Computed values

Crystal; System; Theory; Remark; Bond dissociation energy at 0 K [eV]
the gas-phase dissociation SnMe2(SiH3) → SnMe2 + SiH3; -; PBE0-D3(BJ)//ωB97X-D3(BJ); not checked against measurements; 1.70
gas-phase dissociation TaMe5 → TaMe4 + CH3; -; r²SCAN-D4//ωB97X-D3(BJ); "not checked against measurements; a structure keeps a stray imaginary mode"; 2.25
vapor-phase W(CO)₂(NH₃) splitting into neutral W(CO)(NH₃) and CO fragments; -; PBE0-D3(BJ)//ωB97X-D3(BJ); not checked against measurements; 2.59
vapor-phase AlH₂(OH) splitting into neutral AlH₂ and OH fragments; -; CCSD(T)//ωB97X-D3(BJ); not checked against measurements; 5.58
the gas-phase dissociation RhCp(NCMe) → RhCp + MeCN; NCMe: acetonitrile; PBE0-D3(BJ)//ωB97X-D3(BJ); not checked against measurements; 1.16
cleavage of the CF₃CFBr–F bond in gas-phase C₂F₅Br; parent molecule: bromopentafluoroethane; B2GP-PLYP-D3(BJ)//ωB97X-D3(BJ); not checked against measurements; 4.83
cleavage of the SiHCl₂–Br bond in gas-phase SiHCl₂Br; -; CCSD(T)//ωB97X-D3(BJ); not checked against measurements; 3.96
gas-phase dissociation HtBu-amd → CH3C(NH)NC(CH3)3 + tBu; parent molecule: N,N'-di-tert-butylacetamidine; ωB97M-V//ωB97X-D3(BJ); not checked against measurements; 3.29
gas-phase dissociation SiCl2(NCMe) → SiCl(NCMe) + Cl; NCMe: acetonitrile; B2GP-PLYP-D3(BJ)//ωB97X-D3(BJ); not checked against measurements; 4.11
the gas-phase dissociation MoH(CO)2 → MoH(CO) + CO; -; CCSD(T)//ωB97X-D3(BJ); "not checked against measurements; some of this molecule's thresholds have a large triples correction"; 1.70
gas-phase dissociation Zr(MeCp)2Me → Zr(MeCp)Me + MeCp; -; ωB97M-V//ωB97X-D3(BJ); not checked against measurements; 4.76
gas-phase dissociation SnCl(OMe) → SnCl + OCH3; -; B2GP-PLYP-D3(BJ)//ωB97X-D3(BJ); not checked against measurements; 3.50
gas-phase dissociation SiEtCl2 → SiEtCl + Cl; -; CCSD(T)//ωB97X-D3(BJ); not checked against measurements; 3.32
bond breaking in a free SnS molecule to give neutral Sn and S atoms; -; PBE0-D3(BJ)//ωB97X-D3(BJ); "not checked against measurements; an atom's spin-orbit lowering may be too small"; 4.81
gas-phase dissociation Hf(NMe2)4 → Hf(NMe2)3 + NMe2; -; PBE0-D3(BJ)//ωB97X-D3(BJ); not checked against measurements; 3.95
gas-phase dissociation acnac → CH3NCCHC(O)CH3 + CH3; parent molecule: the neutral radical of the 4-methylamino-3-penten-2-onato ligand; ωB97M-V//ωB97X-D3(BJ); not checked against measurements; 1.61
gas-phase dissociation dmae → (CH3)2NCH2CH2 + O; parent molecule: 2-dimethylaminoethoxyl radical; B2GP-PLYP-D3(BJ)//ωB97X-D3(BJ); not checked against measurements; 3.81
bond breaking in a free VCl molecule to give neutral V and Cl atoms; -; ωB97M-V//ωB97X-D3(BJ); "not checked against measurements; a ground state's spin is unsure"; 4.27
the gas-phase dissociation SnF(OH)2 → Sn(OH)2 + F; -; B2GP-PLYP-D3(BJ)//ωB97X-D3(BJ); not checked against measurements; 2.78
vapor-phase Co(SiCl₃)(CO)₄ splitting into neutral Co(CO)₄ and SiCl₃ fragments; -; B2GP-PLYP-D3(BJ)//ωB97X-D3(BJ); "not checked against measurements; the double hybrid and the other functionals disagree; spin-contaminated"; 4.38
the gas-phase dissociation AlMe3(AsH3) → AlMe3 + AsH3; -; ωB97M-V//ωB97X-D3(BJ); not checked against measurements; 0.30
gas-phase dissociation InMe2(NHtBu) → InMe2 + NHtBu; -; B2GP-PLYP-D3(BJ)//ωB97X-D3(BJ); not checked against measurements; 3.04
cleavage of the AlH₂–F bond in gas-phase AlH₂F; -; B2GP-PLYP-D3(BJ)//ωB97X-D3(BJ); not checked against measurements; 6.77
the gas-phase dissociation Se(iPr)Cl → SeCl + iPr; -; PBE0-D3(BJ)//ωB97X-D3(BJ); not checked against measurements; 2.47
gas-phase dissociation EtCOMe → CH3CO + C2H5; parent molecule: 2-butanone; CCSD(T)//ωB97X-D3(BJ); not checked against measurements; 3.53
the gas-phase dissociation Zn(CH2SiMe3)Cl → Zn(CH2SiMe3) + Cl; -; PBE0-D3(BJ)//ωB97X-D3(BJ); not checked against measurements; 4.61
gas-phase dissociation PGMEA → CH3OCH2CHCH3 + OAc; parent molecule: 1-methoxy-2-propyl acetate; PBE0-D3(BJ)//ωB97X-D3(BJ); not checked against measurements; 3.57
cleavage of the BH₂–H bond in gas-phase BH₃; -; ωB97M-V//ωB97X-D3(BJ); not checked against measurements; 4.52
the gas-phase dissociation Ni(MeCp)(allyl) → Ni(MeCp) + allyl; -; PBE0-D3(BJ)//ωB97X-D3(BJ); not checked against measurements; 2.97
gas-phase dissociation GaMe(CF3) → Ga(CF3) + CH3; -; ωB97M-V//ωB97X-D3(BJ); not checked against measurements; 1.28
gas-phase dissociation AlCl2(OSiMe3) → AlCl2 + OSiMe3; -; ωB97M-V//ωB97X-D3(BJ); not checked against measurements; 5.74
cleavage of the SiClI₂–H bond in gas-phase SiHClI₂; -; B2GP-PLYP-D3(BJ)//ωB97X-D3(BJ); not checked against measurements; 3.52